DFT results

Compound  Space group  Functional  (ρλ)_max (worst transport axis) [×10⁻¹⁶ Ω m²]
Li<sub>4</sub>Hg<sub>3</sub>Bi  I4/mmm, tetragonal  r2SCAN meta-GGA  55.8
SrPt<sub>2</sub>B  P6<sub>2</sub>22, hexagonal  r2SCAN meta-GGA  31.9